Calculated properties

| crystal | space group | case | method | bulk modulus B [GPa] |
|---|---|---|---|---|
| Ni<sub>3</sub>PdFePt<sub>3</sub> | P4mm, No. 99 | - | MACE-MPA-0 (machine-learned potential) | 206 |
| Fe6CoRh | P-4m2 | - | MACE-MPA-0 (machine-learned potential) | 169 |
| C<sub>5</sub>H<sub>5</sub>I<sub>3</sub>GaN | P2<sub>1</sub>/c, No. 14 | lattice fixed to that of C<sub>5</sub>H<sub>5</sub>Br<sub>3</sub>GaN | HSE06+D3(BJ) | 22 |
| MgHfNbC | P2/m | - | r2SCAN | 110 |
| NiPt<sub>3</sub>Co<sub>4</sub> | Immm, No. 71 | - | EAM (force field) | 209 |
| Ti2InSi | P4/mmm | - | PET-OMAD-S (machine-learned potential) | 117 |
| Ga<sub>3</sub>Rh<sub>3</sub>Fe<sub>3</sub>Ti<sub>2</sub>Hf | Imm2, No. 44 | - | PET-OMat-S (machine-learned potential) | 189 |
| Ni<sub>3</sub>RuCu<sub>3</sub>Mo | Amm2, No. 38 | - | SevenNet-0 (machine-learned potential) | 208 |